First-principles data

Task: estimate the r2SCAN meta-GGA result for the Σ5 (210)[001] symmetric tilt grain boundary in bcc Mo.
Answer: minimum Mo-Mo distance 2.51 Å